{"formula": "LaCa3B24", "sg": "Cmmm", "xc": "DFT-r2SCAN", "average Bader charge of Ca [e]": 1.55, "average Bader charge of La [e]": 1.86, "average Bader charge of B [e]": -0.27}
{"formula": "Sn13Y5", "sg": "Immm", "xc": "DFT-r2SCAN", "real part of the dielectric constant at a wavelength of 633 nm": -9.1, "imaginary permittivity ε″ at 633 nm": 24}
{"formula": "Rh5Nb2Zr", "sg": "Pbam", "xc": "DFT-r2SCAN", "formation energy per atom [eV atom⁻¹]": -0.55}
{"formula": "Rh2HfAl", "sg": "I4/mmm", "xc": "DFT-r2SCAN", "main component V_zz of the EFG tensor at Al [×10²¹ V/m²]": -0.07, "Al quadrupolar asymmetry parameter η_Q": 0.00, "magnitude of C_Q(Al) [MHz]": 0.248, "Al NQR frequency ν_NQR (highest line) [MHz]": 0.074}
{"formula": "Al3Au2PtZrHf2", "sg": "Amm2", "xc": "DFT-r2SCAN", "nearest-neighbour Au–Al distance [angstrom]": 2.60, "nearest-neighbour Pt–Al distance [angstrom]": 2.61, "nearest-neighbour Hf–Pt distance [angstrom]": 2.77, "nearest-neighbour Zr–Pt distance [angstrom]": 2.82}
{"formula": "In2GaPuI6", "sg": "R3", "xc": "DFT-HSE06", "computed lowest direct bandgap [eV]": 2.03}
{"formula": "ScMnSr2O6", "sg": "Fm-3m", "xc": "DFT-HSE06", "computed bandgap [eV]": 0.00}
{"formula": "KTlRuF6", "sg": "I-4m2", "xc": "r2SCAN shifted to the HSE06 gap", "computed absorption onset energy minus bandgap [eV]": 0.02, "direct absorption onset at α = 10 μm⁻¹ [eV]": 6.48, "α at 589 nm (direct transitions only) [per μm]": 0.00, "ideal solar conversion efficiency of a 0.5 micron thick PV cell without phonon-assisted absorption [%]": 1.7}
{"formula": "CmBr2F", "sg": "R3m", "xc": "r2SCAN+rVV10", "single-crystal elastic constant C11 [GPa]": 104, "single-crystal elastic constant C12 [GPa]": 48.3, "single-crystal elastic constant C13 [GPa]": 9.2, "single-crystal elastic constant C33 [GPa]": 26.3, "single-crystal elastic constant C44 [GPa]": 7.0, "single-crystal elastic constant C14 [GPa]": 1.6}
{"formula": "Ir3Fe", "sg": "Cmmm", "xc": "DFT-r2SCAN", "DOS at E_F with SOC [per eV per atom]": 0.81, "spin-orbit-corrected cohesive energy E_coh [eV atom⁻¹]": 6.05}
{"formula": "Y2AsTe", "sg": "P63/mmc", "xc": "r2SCAN+rVV10", "wavelength at the reflectance minimum [nm]": 440, "reflectance R(λ_dip) [%]": 28}
{"formula": "CrSr2SbO6", "sg": "Fm-3m", "xc": "r2SCAN+U", "density of states effective mass for electrons [m₀]": 0.58, "electron effective density of states (Nc) at room temperature [cm⁻³]": 1.1e+19, "ΔE to next CB (same spin) [eV]": 0.43, "effective mass (holes) [m₀]": 2.5, "m*_DOS,h [m₀]": 3.8, "effective valence band density of states (300 K) [cm⁻³]": 1.9e+20}
{"formula": "La2CuAl3", "sg": "P63/mmc", "xc": "DFT-r2SCAN", "modulus of elasticity in shear [GPa]": 38.4, "E [GPa]": 98.0, "ν": 0.27, "mass density [g/cc]": 5.48, "K [GPa]": 72.1, "A^U": 0.20}
{"formula": "Pb3Si2B6O16", "sg": "P-1", "xc": "r2SCAN shifted to the HSE06 gap", "refractive index at 589 nm in a direction 14° from the b axis": 1.88, "principal index of refraction at λ = 589 nm with vibration direction 46° from c": 1.90, "RI at 589 nm (vibration direction 29° from a)": 1.91}
{"formula": "Ca2LaPaSe6", "sg": "R3", "xc": "r2SCAN + spin-orbit coupling", "spin-orbit-induced spin splitting in the valence band [meV]": 49, "linear spin-splitting coefficient for holes [eV Å]": 0.41, "CB spin splitting [meV]": 31, "k-linear conduction-band spin-splitting coefficient [eV Å]": 0.13}
{"formula": "PaNiNaSe3", "sg": "Cmcm", "xc": "DFT-r2SCAN", "valence-band separation E_v1 − E_v2 [eV]": 0.00}